NiMn2Cl6 [#58] by r²SCAN+U+rVV10 => max. AM spin splitting 0.30 eV, average AM spin splitting 0.067 eV, energy by which the lowest altermagnetic ordering is favored over its best non-AM competitor 8.5 meV per magnetic atom
Rb3FeCl5 [#97] by r²SCAN+U+rVV10 => max. AM spin splitting 0.03 eV, average AM spin splitting 0.002 eV, energy by which the lowest altermagnetic ordering is favored over its best non-AM competitor 0.0 meV per magnetic atom